Computed values

Task: estimate the ωB97X-D3(BJ) result for gaseous GeMe2(NMe2)⁺ (singlet, cation of: (dimethylamido)dimethylgermanium).
Answer: zero-point energy 4.289 eV

Q: What does ωB97X-D3(BJ) give for gaseous RhF(OH)⁻ (triplet, anion of: fluoro(hydroxo)rhodium)?
A: The zero-point energy is 0.353 eV.